Computed values

crystal & symmetry & case & functional & computed bandgap [eV] \\
\hline
Ca4AgO5 & I4/m & - & DFT-LDA & 0.00 \\
orthorhombic SrO2 & Pnma, No. 62 & under biaxial strain of +1.5% in the (010) plane, other dimensions fixed & HSE06 hybrid DFT & 4.39 \\